DFT results

rev-vdW-DF2 gives adsorbed Ta(CH$_3$OH)(NH$_2$) on ε-TaN(10$\bar{1}$1) (N termination) a shortest bond from adsorbate Ta to surface N of 2.02 Å, a shortest bond from adsorbate Ta to surface Ta of 2.82 Å, a shortest bond from adsorbate N to surface Ta of 2.39 Å, a Ta-O bond length within the adsorbate of 2.22 Å, a C-O bond length within the adsorbate of 1.46 Å and a Ta-N bond length within the adsorbate of 2.10 Å.